* CsBiS2 (space group R-3m): vdW-DF-C09 (remark: without LO-TO splitting) highest-frequency Γ mode without LO–TO splitting 251 1/cm
* CaYSn$_{2}$ (space group Amm2, no. 38): TPSS ΔE$_{f}$ -0.75 eV per atom
* TiSnTaSe$_{6}$ (space group P3m1, no. 156), ε$_{biax}$ = -1% in the (10-10) plane: BEEF-vdW density of states within about 0.2 eV of the Fermi energy 0.372 states/eV per atom, total energy per atom referenced to zero strain 0.978 meV atom⁻¹, mean in-plane stress (negative in compression) -0.541 GPa
* CaYIr$_{4}$ (space group F-43m, no. 216), ε$_{biax}$ = +2% in the (001) plane: HISS (remark: doubtful: the cell isn't fully relaxed) mean atomic volume 17.9 Å^3/atom
* Ag$_{3}$Y$_{6}$Al$_{2}$In (space group Immm, no. 71), in the unit cell of Mg$_{3}$Y$_{6}$Al$_{2}$In: r²SCAN calculated VBM–CBM gap 0.00 eV
* beta-Ga$_{2}$O$_{3}$ (space group C2/m, no. 12), -1% [010] uniaxial strain: PBEsol min. optical phonon freq. at Γ (imag. as negative) 106.4 1/cm, mean κ$_{lat}$ (T = 300 K) 17.77 W/mK, Tr(κ$_{L}$)/3 at 300 K with zero isotopic mass variance 17.95 W/mK; vs measured: unstrained Ga2O3 (β, C2/m): thermal conductivity 21 W/(m K)
* PbZnSn2Se4 (space group C2/m): PBEsol (remark: without LO-TO splitting) highest-frequency Γ mode without LO–TO splitting 163 1/cm
* V$_{3}$Ru (space group Cmcm, no. 63): PBEsol intrinsic resistivity at 300 K 9.7 micro-ohm cm
* RbB$_{2}$NbO$_{6}$ (space group R-3, no. 148): r²SCAN+D3(BJ)-ATM min. optical phonon freq. at Γ (imag. as negative) 32.31 1/cm, average electronic part of the relative permittivity 3.468, n$_{avg}$ (long-wavelength limit, mean over directions) 1.862, refractive index difference n$_{e}$ − n$_{o}$ -0.315; vs measured: RbB2NbO6 (phase not stated): refractive index 1.802 (at 589 nm, greatest principal value)
* ordered Hg$_{0.5}$Zn$_{0.5}$S (space group R3m, no. 160): MS-B86bl (remark: doubtful: the cell isn't fully relaxed) mean atomic volume 23.2 Å^3/atom
* Mo2ZrS3Te3 (space group P3m1), on the lattice of Hf2ZrS3Te3: PBEsol+DMFT maximum PM-phase persistent d-shell moment 2.126 μB, largest instantaneous d-shell magnetic moment 2.603 μB
* NaIO$_{3}$ (space group P6$_{3}$, no. 173): HSE06 calculated minimum vertical band gap 5.630 eV